O vacancy with added NH near the interface of SiO2 on the polar faces of 4H-SiC, 0.7 Å inside the amorphous SiO<sub>2</sub> layer from interface 2, which it forms with the C face ((000-1)) of 4H-SiC by r²SCAN (remark: one site in one model; the same calculation in HSE06 missed its lab check) => trap energy E<sub>T</sub> − E<sub>V</sub> for the +1/0 transition, with E<sub>V</sub> of 4H-SiC 0.06 eV